Calculated properties

* Cu2FeAlO4 (space group P-3m1), (11-20) surface, 7.0 Å film: PBEsol+DMFT long-time d-shell moment in the paramagnet (maximum over sites) 4.741 μ_B, largest instantaneous d-shell magnetic moment 4.766 μ_B